DFT results

## tetragonal zirconium dioxide, neutral native Zr interstitial, 24-site supercell, μ_Zr at the Zr-rich limit
rSCAN results
remark: doubtful: it includes the strain energy of another functional's geometry
ΔEf: 3.26 eV

## orthorhombic Ba2Ta2O7 (Imma), neutral Cu interstitial, 44-atom supercell, elemental reference states
TPSS results
remark: doubtful: it includes the strain energy of another functional's geometry
ΔEf: 3.31 eV

## Sn2S2SeTe (P1), neutral Te vacancy (site 1 of 2), 24-atom cell, from the pure elements
rVV10 results
ΔEf: 0.45 eV

## BaSrPI (R3m), neutral Ba vacancy, 28-atom cell, from the pure elements
DFT-PBEsol results
ΔEf: 4.71 eV

## Ta3Al5 (Pmmm), neutral Al vacancy (site 1 of 4), 32-atom cell, Ta-rich
DFT-PBEsol results
ΔEf: 2.10 eV

## InSb (indium antimonide), neutral In vacancy, 32-site supercell, μ_Sb at the Sb-rich limit
PET-OMat-S (machine-learned potential) results
ΔEf: 1.92 eV

## CaCu5-type lanthanum pentanickel, neutral La vacancy, 36-site supercell, μ_La at the La-rich limit
PW91 results
remark: doubtful: it includes the strain energy of another functional's geometry
ΔEf: 3.97 eV

## rhombohedral ordered AlAs0.5Sb0.5 (R3m), neutral H interstitial, 28-atom supercell, elemental reference states
DFT-r2SCAN results
remark: doubtful
ΔEf: 1.19 eV

## Hf2TaNbC4 (P2/m), neutral Ta vacancy, 32-atom cell, from the pure elements
DFT-PBE results
remark: doubtful: it includes the strain energy of another functional's geometry
ΔEf: 6.38 eV

## monoclinic ordered W0.5Mo0.5S2 (Pm), neutral W antisite on the Mo site, 36-atom supercell, elemental reference states
optB88-vdW results
remark: doubtful: it includes the strain energy of another functional's geometry
ΔEf: 0.11 eV

## monoclinic BeCd4Zn3Te8 (Pm), neutral Zn antisite on the Cd site (site 2 of 4), 32-atom supercell, elemental reference states
PET-OMAD-S (machine-learned potential) results
ΔEf: -0.10 eV

## trigonal Hf2ZrSe6 (P-3m1), neutral Se vacancy (site 1 of 3), 36-atom supercell, elemental reference states
MACE-MPA-0+D3(BJ) (machine-learned potential) results
ΔEf: 3.30 eV

## Ca3Ag3P2As (P31m), neutral Ag vacancy, 27-atom cell, from the pure elements
DFT-PBEsol results
ΔEf: 0.75 eV

## trigonal SnWS2TeSe (P3m1), neutral Se vacancy, 24-atom supercell, elemental reference states
PET-OMAD-S (machine-learned potential) results
remark: doubtful: it includes the strain energy of another functional's geometry
ΔEf: 0.63 eV

## ordered GaTe0.5Se0.5, neutral Se vacancy in a sheet, 36-atom supercell, elemental reference states
PET-OMat-S (machine-learned potential) results
ΔEf: 2.89 eV

## W2Ge3 (I4/mmm), neutral Ge-on-W antisite, 25-atom cell, Ge-rich
DFT-PBE results
remark: doubtful: it includes the strain energy of another functional's geometry
ΔEf: 2.65 eV

## trigonal Sb2STe2 (P3m1), neutral Te vacancy (site 2 of 6), 45-atom supercell, elemental reference states
PBE+D3 results
remark: doubtful: it includes the strain energy of another functional's geometry
ΔEf: 1.38 eV

## trigonal Al2Cu (P-3m1), neutral native Cu interstitial, 27-site supercell, μ_Cu at the Cu-rich limit
DFT-PBEsol results
remark: doubtful: it includes the strain energy of another functional's geometry
ΔEf: 1.03 eV

## trigonal ordered Mg0.5Zn0.5O (P3m1), neutral Zn vacancy (site 2 of 2), 32-atom supercell, elemental reference states
DFT-PBEsol results
ΔEf: 5.71 eV

## trigonal WMoSe3Te (P3m1), neutral Se antisite on the Mo site, 24-atom supercell, elemental reference states
r²SCAN+rVV10 results
remark: doubtful: it includes the strain energy of another functional's geometry
ΔEf: 5.07 eV

## HfZrTiN3 (P3m1), neutral Ti-on-Zr antisite, 24-atom cell, from the pure elements
DFT-PBEsol results
ΔEf: 0.23 eV

## trigonal In5GaP6 (P3m1), neutral native Ga interstitial, 36-atom supercell, elemental reference states
rSCAN results
remark: doubtful: it includes the strain energy of another functional's geometry
ΔEf: 2.57 eV

## tetragonal ordered Sn0.25Si0.75 (P-4m2), neutral Li interstitial, 32-site supercell, μ_Si at the Si-rich limit
optB88-vdW results
remark: doubtful: it includes the strain energy of another functional's geometry
ΔEf: 0.21 eV

## trigonal CuNiSe2 (P3m1), neutral Se antisite on the Cu site (site 1 of 3), 36-atom supercell, elemental reference states
DFT-PBEsol results
ΔEf: 0.92 eV

## rutile molybdenum dioxide, neutral Mo vacancy, 24-site supercell, μ_O at the O-rich limit
DFT (LDA) results
remark: doubtful: it includes the strain energy of another functional's geometry
ΔEf: -5.73 eV

## orthorhombic SrGa2Al2 (Imm2), neutral Sr antisite on the Al site (5-fold site), 25-atom supercell, elemental reference states
PET-OMAD-S (machine-learned potential) results
ΔEf: 2.03 eV

## tetragonal RuAl2 (I4/mmm), neutral Ru vacancy, 27-site supercell, μ_Al at the Al-rich limit
MACE-MPA-0 (machine-learned potential) results
ΔEf: 0.62 eV

## triclinic In5GaP4As2 (P1), neutral P vacancy (site 2 of 4), 24-atom supercell, elemental reference states
MACE-MPA-0 (machine-learned potential) results
ΔEf: 1.80 eV

## rhombohedral Ca2NBr (calcium nitride bromide) (R-3m), neutral native Br interstitial, 28-atom supercell, +2.25% in-plane biaxial strain, (0001)-oriented in the ordered crystal's frame, pure-element reservoirs
DFT-r2SCAN results
remark: doubtful: it includes the strain energy of another functional's geometry
ΔEf: 2.73 eV

## trigonal ordered InP0.5As0.5 (P3m1), neutral In vacancy (next to 1 As and 3 P), 36-atom supercell, elemental reference states
DFT-PBEsol results
ΔEf: 3.74 eV

## trigonal ordered Cd0.5Zn0.5Se (P3m1), neutral Cd vacancy (site 1 of 2), 32-atom supercell, elemental reference states
DFT-PBEsol results
remark: doubtful
ΔEf: 2.76 eV

## monoclinic TiNbMoSi6 (P2), neutral Mo vacancy, 36-atom supercell, elemental reference states
DFT-r2SCAN results
ΔEf: 3.80 eV